First-principles data

Ba3SrSn4O12 (P-42m, no. 111) by rigid-ion Morse (force field) (remark: doubtful: the cell and its end members may not have kept one structure) → alloy formation enthalpy from the I4/mcm parent compounds SrSnO3 and BaSnO3 1.905 meV atom⁻¹